{"formula": "CoSi2(111) without adsorbates, its outer trilayer consisting of one Co plane between two Si planes", "case": "surface Si atom (bonded to 4 Co and 3 Si, and to W of the adsorbate; 1.6 Å below the adsorbate-free surface's top heavy atom) beside reacted WCl5 (split into Cl2W (on Co and Si), 2 × Cl (on Si) and Cl (on Co and Si)), adsorption density 0.91 nm⁻²", "xc": "r2SCAN+rVV10", "remark": "other products may be lower", "minimum Si–Co bond length [Å]": 2.18, "longest Si–Co bond length [Å]": 2.32, "d_min(Si–Si) [Å]": 2.56, "d_max(Si–Si) [Å]": 2.58, "bond length between surface Si and adsorbate W [Å]": 2.59}